First-principles data

Formula & Method & Remark & Adsorption Gibbs free energy ΔG_ads(T, p) at T = 200 °C and p = 10 Pa, harmonic approximation [eV] & Adsorption Gibbs free energy ΔG_ads(T, p) at T = 300 °C and p = 10 Pa, harmonic approximation [eV] & Adsorption Gibbs free energy ΔG_ads(T, p) at T = 400 °C and p = 10 Pa, harmonic approximation [eV] \\
\hline
Al(CH₃)ClI adsorbed on θ-CuAl₂(101) (Al/Cu-terminated) & r²SCAN+rVV10//rev-vdW-DF2 & the same calculation in rev-vdW-DF2 missed its lab check on binding energies & -0.47 & -0.20 & 0.07 \\